DFT results

Compound  Symmetry  Theory  Result
C11H19NO5  P21  r2SCAN+rVV10 shifted to the HSE06 gap  n at 589 nm along the indicatrix axis 23° from the crystallographic c axis 1.58; refractive index for 589 nm light polarised parallel to the b-axis 1.59; principal refractive index at 589 nm (22° from a) 1.59
NaCo(SO4)F·2H2O  P21/m  r2SCAN+U shifted to the HSE06 gap  refractive index n for 589 nm light polarised nearly normal to the b–c plane 1.56; refractive index for 589 nm light polarised parallel to the b-axis 1.56; n at 589 nm along the indicatrix axis 9° from the crystallographic c axis 1.57
C8H13NO7  P-1  r2SCAN+rVV10 shifted to the HSE06 gap  n at 589 nm along the indicatrix axis 42° from the crystallographic c axis 1.49; principal refractive index at 589 nm (8° from a) 1.64; RI at 589 nm (vibration direction 46° from b) 1.80
C2H6Ag2N12  C2/c  r2SCAN+rVV10 shifted to the HSE06 gap  refractive index for 589 nm light polarised parallel to the b-axis 1.87; principal refractive index at 589 nm (21° from a) 2.45; n at 589 nm along the indicatrix axis 22° from the crystallographic c axis 3.31
CoK5O2S  P4/mmm  r2SCAN+rVV10 shifted to the HSE06 gap  RI at 589 nm (polarization ⊥ c) 1.97; n_c(589 nm) 1.76
Na2CdPO4F  Pnma  r2SCAN shifted to the HSE06 gap  index of refraction for a-polarized light (589 nm) 1.60; refractive index for 589 nm light polarised parallel to the b-axis 1.61; n_c(589 nm) 1.60
CdTlCl2F  P21/m  r2SCAN+rVV10 shifted to the HSE06 gap  principal refractive index at 589 nm (25° from a) 1.89; n at 589 nm along the indicatrix axis 43° from the crystallographic c axis 1.93; refractive index for 589 nm light polarised parallel to the b-axis 1.95
Ca3WO6  C2/m  r2SCAN shifted to the HSE06 gap  refractive index for 589 nm light polarised parallel to the b-axis 2.05; n at 589 nm along the indicatrix axis 24° from the crystallographic c axis 2.06; principal refractive index at 589 nm (58° from a) 2.09
LaP2  Cc  r2SCAN shifted to the HSE06 gap  refractive index for 589 nm light polarised parallel to the b-axis 4.42; principal refractive index at 589 nm (29° from a) 4.49; n at 589 nm along the indicatrix axis 16° from the crystallographic c axis 4.74
RuLu3O7  Amm2  r2SCAN shifted to the HSE06 gap  index of refraction for a-polarized light (589 nm) 2.50; refractive index for 589 nm light polarised parallel to the b-axis 2.52; n_c(589 nm) 2.53
SrFe2(SO3)4  P2/m  r2SCAN+U shifted to the HSE06 gap  principal refractive index at 589 nm (45° from a) 1.91; n at 589 nm along the indicatrix axis 43° from the crystallographic c axis 1.94; RI at 589 nm (vibration direction 6° from b) 1.96
Na2MnC2O6  R-3  r2SCAN+U shifted to the HSE06 gap  RI at 589 nm (polarization ⊥ c) 1.70; n_c(589 nm) 1.52